Sc substituting for Al at the Σ5 (210)[001] symmetric tilt grain boundary in L12 Al3Sc, one antisite atom per 1.12 nm² by DFT (PBEsol) (remark: not checked against measurements) → segregation energy at the most stable site, relative to a substitutional site in bulk Al3Sc (negative = favorable segregation) -0.55 eV